First-principles data

## RbO₃Br [R3m]
HSE06@PBE results
calculated band gap: 5.67 eV

## Tl2InSbS4 [P-42c]
DFT (LDA) results
remark: doubtful: the gap is so narrow that the bands may be crossed or inverted
calculated band gap: 0.05 eV